With r²SCAN, we obtain for Pd₂HfAl (space group P6₃/mmc) a total DOS at the Fermi energy calculated with SOC of 0.57 per eV per atom.
Calculations on NdPt₃ (space group Pm3̄m) with r²SCAN yield a total DOS at the Fermi energy calculated with SOC of 0.69 per eV per atom.
With r²SCAN, we obtain for InGa₃Sn (space group P1̄) a total DOS at the Fermi energy calculated with SOC of 0.41 per eV per atom.
With r²SCAN, we obtain for HfZr2IrAg2Al3 (space group Amm2) a total DOS at the Fermi energy calculated with SOC of 0.65 per eV per atom.